First-principles data

Compound	Symmetry	Case	Method	Crystal volume V at T = 690 K from ab initio MD [Å^3/atom]
Ag7GeS6	P2_13	temperature: 690, phases: crystal	r2SCAN	21.49